{"formula": "amorphous mixed oxide of indium, gallium and zinc in the atomic proportions 2:1:2", "case": "O atom (bonded to 1 In, 1 Ga and 1 Zn; 3.58 Å from the defect) at interstitial H (charge -1; as H on metal; nearest metals Ga at 1.6 Å, Ga at 2.1 Å, Zn at 2.9 Å, Ga at 3.2 Å and Ga at 3.2 Å)", "xc": "HSE06 on r²SCAN geometries", "remark": "such values missed their lab check; a learned potential made the glass; usually not the lowest form at this charge", "¹⁷O quadrupole coupling C_Q (eQV_zz/h) [MHz]": 4.83}
{"formula": "sinoite (Si2N2O)", "case": "vacancy-B pair (V_N–B_Si), charge -1, spin 1/2, about C1 symmetry, nucleus: Si with 1 O at 1.68 Å, 2 N at 1.81 to 1.83 Å and 1 Si at 2.48 Å, 2.92 Å from the atom with the most spin", "xc": "DD-PBE0 on HSE06 geometries", "remark": "this charge is never the stable one", "atomic spin population (Voronoi partitioning) [electrons]": 0.239}
{"formula": "intermetallic Li2PdIn", "sg": "F-43m, no. 216", "xc": "DFT (PBEsol)", "remark": "not checked against measurements", "ballistic conductance per unit area across the (001) plane [×10¹⁵ S/m²]": 0.863, "ballistic conductance per unit area across the (110) plane [×10¹⁵ S/m²]": 0.822, "ballistic conductance per unit area across the (111) plane [×10¹⁵ S/m²]": 0.843, "orientation-averaged ballistic conductance per unit area [×10¹⁵ S/m²]": 0.842}
{"formula": "(30-32)[1-210] symmetric tilt grain boundary in hcp Ti", "xc": "DFT (PBEsol)", "remark": "not checked against measurements; may depend on the cell's size", "ideal work of separation [J/m2]": 3.90}
{"formula": "glassy Si3N4", "case": "one He atom", "xc": "PBE0-D3(BJ) on r²SCAN+rVV10 geometries", "remark": "not checked against measurements; a learned potential made the glass", "permeation energy barrier ΔE_perm (top of the easiest pathway through the glass, with the free gas as zero), median value for 5 cells [eV]": 2.12, "median of ETS − E_min for diffusion over 5 cells (TS: highest point of the easiest path through the glass, min: lowest-energy site) [eV]": 2.00}
{"formula": "intermetallic BaAg5", "sg": "P6/mmm, no. 191", "case": "r²SCAN geometry", "xc": "LAK", "ballistic conductance per unit area across the (0001) plane [×10¹⁵ S/m²]": 0.676, "ballistic conductance per unit area across the (10-10) plane [×10¹⁵ S/m²]": 0.371, "ballistic conductance per unit area across the (11-20) plane [×10¹⁵ S/m²]": 0.390, "ballistic conductance per unit area across the (10-11) plane [×10¹⁵ S/m²]": 0.580}
{"formula": "(111)-oriented CoSi2 with a bare surface ending in the atomic planes Si, Co, Si", "case": "C atom (bonded to 3 H and C; one of 4 alike) of intact adsorbed Si(OEt)4, coverage 0.91 × 10¹⁴ cm⁻²", "xc": "PBEsol ΔSCF on r²SCAN+rVV10 geometries", "remark": "not checked against measurements; the hole is probably overscreened in this small cell", "core-level C 1s binding-energy shift (relative to C bonded to 3 H and C in gaseous Si(OEt)4, after adding the adsorbate-free surface's work function) [eV]": -0.13}
{"formula": "B3 AlAs", "case": "Ar interstitial (Ar_i), optimal growth conditions for doping, Ar at 0 eV on a chemical-potential scale where the pure element is 0", "xc": "r²SCAN with HSE06 band edges", "remark": "a lower state may be missing; not checked against measurements", "E_form at the VBM (q = 0) [eV]": 4.68, "formation energy for EF in the middle of the band gap [eV]": 4.68}
{"formula": "surface reaction NCHO_ads → NCO_ads + H_ads on single-crystal Cu(111)", "xc": "harmonic transition-state theory on optB88-vdW//rev-vdW-DF2", "remark": "the same calculation in rev-vdW-DF2 missed its lab check on barriers", "200 °C forward rate constant, log10(k/s⁻¹)": 4.2, "300 °C forward rate constant, log10(k/s⁻¹)": 5.9, "400 °C forward rate constant, log10(k/s⁻¹)": 7.1, "log10 of the backward rate constant in site⁻¹ s⁻¹ at 300 °C and unit coverages": 0.4}
{"formula": "amorphous InGaZnO4 (cooled at 270 K/ps)", "case": "O atom (neighbours Ga at 1.82 Å (which has 4 O), Zn at 1.95 Å (4 O), In at 2.09 Å (3 O); 2.6 Å from the defect) at an O vacancy (charge 0; the missing O was bonded to 1 In and 3 Zn; nearest metals In at 1.4 Å, Zn at 1.7 Å, Zn at 2.1 Å, Zn at 2.4 Å and Ga at 3.7 Å)", "xc": "LAK on r²SCAN geometries", "remark": "such values missed their lab check; a learned potential made the glass; the sign means little, as η is near 1", "¹⁷O quadrupole coupling C_Q (eQV_zz/h) [MHz]": -5.10, "quadrupolar asymmetry": 0.92}
{"formula": "amorphous In-Zn oxide (In:Zn = 1:5)", "case": "Zn atom (bonded to 4 O; 3.76 Å from the defect) at an O vacancy holding two H (charge 0; as two H on metals; the missing O was bonded to 3 In; nearest metals In at 2.0 Å, In at 2.3 Å, In at 2.8 Å, Zn at 3.5 Å and Zn at 3.6 Å)", "xc": "r2SCAN meta-GGA", "remark": "such values missed their lab check; a learned potential made the glass", "electric quadrupole interaction constant C_Q(⁶⁷Zn) [MHz]": -20.1, "quadrupolar asymmetry": 0.36}
{"formula": "As_Si in IrSi(011) (Si termination, depth 2.7 Å)", "case": "axis convention b < a < c", "xc": "rev-vdW-DF2", "remark": "this method missed its lab check on pure metals; reference state: a whole plane shifted sideways, so it may depend on the slab's size", "segregation energy ΔE_seg referenced to a like site 4.5 Å beneath the surface (negative values favour this site) [eV]": 0.25}
{"formula": "free pair of neutral niobium and osmium atoms", "case": "lowest-energy electronic solution found, head-on encounter, energy as ECM", "xc": "scalar-relativistic ωB97M-V", "remark": "not checked against measurements; lacks spin-orbit coupling, which matters here", "classical turning point at 1 eV [angstrom]": 1.659, "classical turning point at 3 eV [angstrom]": 1.615, "classical turning point at 10 eV [angstrom]": 1.512, "classical turning point at 30 eV [angstrom]": 1.363, "classical turning point at 100 eV [angstrom]": 1.153}
{"formula": "amorphous mixed oxide of indium, gallium and zinc in the atomic proportions 5:1:3", "case": "In atom (bonded to 6 O; 3.43 Å from the defect) at an O vacancy (charge +2; the missing O was bonded to 2 In and 1 Zn; nearest metals Zn at 2.0 Å, In at 2.4 Å, In at 2.5 Å, In at 3.4 Å and In at 3.5 Å)", "xc": "r2SCAN meta-GGA", "remark": "not checked against measurements; a learned potential made the glass; without the cell's charged background, about 0.2 eV higher per unit of positive charge; with the core hole its sign may differ", "initial-state In 1s core-level binding energy shift relative to the In average in the defect-free film [eV]": 0.17, "initial-state ΔBE(In 1s) vs. the same atom without the defect [eV]": -0.22}
{"formula": "bare W(110)", "case": "reaction PhSH → S* + C6H5* + H* (in which further bonds part too; PhSH = benzenethiol), 1.13 nm² cell", "xc": "r²SCAN+rVV10", "dTS(C–S) of the bond cleaved in the reaction [angstrom]": 2.11, "lower bound for the imaginary normal-mode frequency of the first-order saddle point [1/cm]": 402}
{"formula": "reaction Ni(dmap)2* + H* → Ni(dmap)* + Hdmap* on Al/Ni-terminated NiAl(110)", "case": "Hdmap: 1-dimethylamino-2-propanol, dmap: 1-dimethylamino-2-propoxide", "xc": "harmonic transition-state theory on optB88-vdW//rev-vdW-DF2", "remark": "the same calculation in rev-vdW-DF2 missed its lab check on barriers; a lower path, on which other bonds change too, may exist; only an estimate, as no saddle converged", "log10 k_fwd (s⁻¹ per site, unit coverages) at 200 °C": 8.5, "log10 k_fwd (s⁻¹ per site, unit coverages) at 300 °C": 9.4, "log10 k_fwd (s⁻¹ per site, unit coverages) at 400 °C": 10.1, "log10 of the backward rate constant in site⁻¹ s⁻¹ at 300 °C and unit coverages": 5.0}
{"formula": "tetragonal BaTiO3", "sg": "P4mm, no. 99", "case": "H-on-O substitution (H_O), Wyckoff position 1b, coordinated by 2 Ti at an average distance of 2.05 Å, chemical potentials referenced to the elemental phases (Δμi = 0)", "xc": "rev-vdW-DF2 with HSE06 band edges", "remark": "the perfect host is probably unstable at 0 K; not checked against measurements", "formation energy for EF in the middle of the band gap [eV]": 3.00, "favored charge state for the Fermi level at the gap center [e]": 1}
{"formula": "an O vacancy near the interface of orthorhombic Hf0.5Zr0.5O2(100) on amorphous SiO2", "case": "4.6 Å into the amorphous SiO2 from interface 2, at a site bonded to 2 Si", "xc": "HSE06 hybrid DFT", "remark": "one site in one model; shallow levels aren't counted", "thermodynamically stable charge state at EF = E_VBM of orthorhombic Hf0.5Zr0.5O2 [e]": 2, "equilibrium defect charge state for EF at the orthorhombic Hf0.5Zr0.5O2 CBM [e]": 0.00}
{"formula": "gaseous InMe3(PMe3)", "xc": "PBE0-D3(BJ)", "total dipole moment [D]": 5.12, "energy of the highest-lying occupied molecular orbital [eV]": -6.32, "theoretical HOMO-LUMO energy gap [eV]": 5.83, "ZPE correction to the electronic energy [kJ mol⁻¹]": 575.7, "entropy at 298 K and standard pressure [J/(mol K)]": 542, "harmonic ν̃ of the most intense IR band [1/cm]": 696}
{"formula": "CClI2⁺ formation from gas-phase CClBrI2 (e⁻ + CClBrI2 → CClI2⁺ + Br + 2e⁻)", "xc": "CCSD(T)//ωB97X-D3(BJ)", "thermochemical onset at 0 K [eV]": 9.80}
{"formula": "*SiCl2CH3 → *SiClCH3 + *Cl over Ir(111)", "xc": "r²SCAN+rVV10//rev-vdW-DF2", "remark": "the same calculation in rev-vdW-DF2 missed its lab check", "forward activation barrier from the adsorbed reactant [eV]": 0.25}
{"formula": "glassy Si4O5N2", "case": "one Ne atom, at one cell's bottleneck, in a ring of 7 Si, 2 N and 5 O atoms, centred 2.11 Å from the nearest atom of the undisturbed glass, closest contact Ne to N 2.31 Å, at the transition state", "xc": "r²SCAN+rVV10", "remark": "a learned potential made the glass; the barrier is only a lower bound for its path; the top is approximate, as no saddle converged", "net charge on the Ne atom by Bader partitioning [e]": -0.05, "Δr_max of the host atoms [angstrom]": 0.32, "E_strain (glass) [eV]": 0.27}
{"formula": "gas-phase reaction [W(NMe2)5]2 → 2 W(NMe2)5", "xc": "PBE0-D3(BJ)", "remark": "not checked against measurements; a ground state's spin is unsure; the dimer is a loose pair", "dissociation enthalpy (T = 298 K) [kJ mol⁻¹]": 34.4, "entropy of reaction at 298 K and 1 bar [J/(mol K)]": 202}
{"formula": "polar orthorhombic ZrO2 (space group 29) with a cation-site Ge fraction of 6.25%", "case": "(001) layer under equibiaxial strain of -2%, one Zr30Ge2O64 special quasi-random cell, domain-wall-free polarization reversal through the tetragonal phase", "xc": "r²SCAN+rVV10", "transition-state volume per cation [Å3]": 32.96, "theoretical bandgap (at the transition state) [eV]": 4.43}